Computed values

At the transition-state theory on r2SCAN+rVV10 level, H2 adsorbed on amorphous Ta$_2$O$_5$ with 4.7 OH nm⁻² after the reaction O-H* + MoOF$_4$ → O-MoOF$_3$* + HF (1.27 nm² supercell) (remark: not checked against measurements; one patch of a glass that a learned potential made; the precursor's own reaction is doubtful; the slab has a lower form) shows a log10(ν$_{des}$ / s⁻¹) for desorption of the intact molecule at 250 °C of 12.1, a base-10 logarithm of the rate constant for desorption of the intact molecule in s⁻¹ at 150 °C of 12.4, a base-10 logarithm of the rate constant for desorption of the intact molecule in s⁻¹ at 250 °C of 12.4, a base-10 logarithm of the rate constant for desorption of the intact molecule in s⁻¹ at 350 °C of 12.3 and a base-10 logarithm of the rate constant for desorption of the intact molecule in s⁻¹ at 450 °C of 12.3.
At the transition-state theory on r2SCAN+rVV10 level, MoCl5 adsorbed on a full inhibitor layer of HCOOH (bound by HCOOH → CHO2* + ½ H2; 7.4 per nm²) on bare W(110) slab (1.48 nm² supercell) (remark: not checked against measurements; with estimated vibrations) shows a log10(ν$_{des}$ / s⁻¹) for desorption of the intact molecule at 400 °C of 18.7, a base-10 logarithm of the rate constant for desorption of the intact molecule in s⁻¹ at 250 °C of 0.2, a base-10 logarithm of the rate constant for desorption of the intact molecule in s⁻¹ at 400 °C of 4.4 and a base-10 logarithm of the rate constant for desorption of the intact molecule in s⁻¹ at 550 °C of 7.0.